DFT results

With r²SCAN+rVV10, we obtain for a neutral Zn vacancy in Hg2ZnSe3 (Cc) (Zn-rich) a defect formation energy of 3.0 eV.